Simulation summary

Task: estimate the DFT (LDA) result for ordered Mg₀.₂Cd₀.₈S (Imm2) (remark: doubtful: it includes the strain energy of another functional's geometry).
Answer: ΔHf -0.84 eV per atom

Task: estimate the DFT (PBEsol) result for LaScO₃ (lanthanum scandium oxide) (P6₃/mmc) (remark: without LO-TO splitting).
Answer: highest-frequency Γ mode without LO–TO splitting 685 cm^-1

Task: estimate the HSE03 result for C₃GeSi₂ (Cm) ((001) biaxial strain, ε∥ = +2%, ε⊥ = 0).
Answer: calculated Eg 1.06 eV

Q: What does DFT (PBEsol) give for AsGa₃InNP₂ (Pmm2) (ε_biax = -1.5% in the (001) plane)?
A: The atomic volume is 19.1 Å3/atom.